DFT results

formula & system & method & remark & quartet–doublet electronic energy gap (EQ − ED) [eV] \\
\hline
gaseous RhMeF & name: fluoro(methyl)rhodium & ωB97M-V//ωB97X-D3(BJ) & - & 0.29 \\
gaseous Co(CO) & name: carbonylcobalt & PBE0-D3(BJ)//ωB97X-D3(BJ) & - & 0.18 \\
gaseous IrF2(OH)⁺ & doublet, cation of: difluoro(hydroxo)iridium & B2GP-PLYP-D3(BJ)//ωB97X-D3(BJ) & - & 0.37 \\
gaseous Mo(CO)2(NH3)⁻ & doublet, anion of: amminedicarbonylmolybdenum & r2SCAN-D4//ωB97X-D3(BJ) & - & 0.19 \\
gaseous TaEtCl2⁻ & doublet, anion of: dichloro(ethyl)tantalum & PBE0-D3(BJ)//ωB97X-D3(BJ) & a ground state's spin is unsure & -0.13 \\
gaseous RuOI2⁺ & doublet, cation of: diiodooxoruthenium & B2GP-PLYP-D3(BJ)//ωB97X-D3(BJ) & - & 0.45 \\
gaseous RuCl2(NH2) & name: amidodichlororuthenium & B2GP-PLYP-D3(BJ)//ωB97X-D3(BJ) & - & 0.18 \\
gaseous IrOCl⁻ & doublet, anion of: chlorooxoiridium & PBE0-D3(BJ)//ωB97X-D3(BJ) & a ground state's spin is unsure & 0.10 \\
gaseous Ru(CO)⁻ & doublet, anion of: carbonylruthenium & r2SCAN-D4//ωB97X-D3(BJ) & - & 0.49 \\
gaseous CoMe(CO)3⁺ & doublet, cation of: tricarbonyl(methyl)cobalt & r2SCAN-D4//ωB97X-D3(BJ) & - & 0.67 \\
gaseous FeH2(CO)2⁻ & doublet, anion of: dicarbonyldihydridoiron & ωB97M-V//ωB97X-D3(BJ) & spin-contaminated & 0.30 \\
gaseous Ru(Me-amd)2⁺ & doublet, cation of: bis(N,N'-dimethylacetamidinato)ruthenium & ωB97M-V//ωB97X-D3(BJ) & a ground state's spin is unsure & 0.00 \\
gaseous TaMe2 & name: dimethyltantalum & PBE0-D3(BJ)//ωB97X-D3(BJ) & - & 0.00 \\
gaseous IrMeCl & name: chloro(methyl)iridium & ωB97M-V//ωB97X-D3(BJ) & a ground state's spin is unsure & 0.10 \\
gaseous RhBr⁻ & doublet, anion of: rhodium monobromide & r2SCAN-D4//ωB97X-D3(BJ) & - & 0.07 \\
gaseous RuO(OH) & name: hydroxooxoruthenium & r2SCAN-D4//ωB97X-D3(BJ) & a ground state's spin is unsure & -0.03 \\
gaseous TaMe3⁻ & doublet, anion of: trimethyltantalum & B2GP-PLYP-D3(BJ)//ωB97X-D3(BJ) & a ground state's spin is unsure; spin-contaminated & 0.10 \\
gaseous Ta(NMe2)2 & name: bis(dimethylamido)tantalum & PBE0-D3(BJ)//ωB97X-D3(BJ) & - & 0.12 \\
gaseous NiS⁻ & doublet, anion of: nickel monosulfide & PBE0-D3(BJ)//ωB97X-D3(BJ) & a ground state's spin is unsure & 0.12 \\
gaseous MoCp(CO)(NO)⁺ & doublet, cation of: carbonyl(cyclopentadienyl)(nitrosyl)molybdenum & B2GP-PLYP-D3(BJ)//ωB97X-D3(BJ) & spin-contaminated & 0.54 \\
gaseous Ir(OMe)⁻ & doublet, anion of: methoxoiridium & PBE0-D3(BJ)//ωB97X-D3(BJ) & a ground state's spin is unsure & 0.00 \\
gaseous Rh(NMe2)⁻ & doublet, anion of: (dimethylamido)rhodium & r2SCAN-D4//ωB97X-D3(BJ) & - & 0.12 \\
gaseous NiH(dmap)⁺ & doublet, cation of: (1-dimethylamino-2-propoxo)hydridonickel & B2GP-PLYP-D3(BJ)//ωB97X-D3(BJ) & spin-contaminated & 0.38 \\
gaseous La(iPr-fmd)⁻ & doublet, anion of: (N,N'-diisopropylformamidinato)lanthanum & r2SCAN-D4//ωB97X-D3(BJ) & - & 0.24 \\